crystal; symmetry; theory; result
HfTi5C3N3; No. 8; GGA-PBEsol; formation energy -1.5 eV per atom
K2SnAs2 (potassium tin arsenide); No. 72; r²SCAN; "density 3.390 g/cm³; mean distance to the nearest neighbour 2.933 Å; lattice constant a 7.254 Å; lattice constant b 13.52 Å; lattice constant c 6.926 Å; mean distance from the K site to its 10 nearest neighbours 3.711 Å"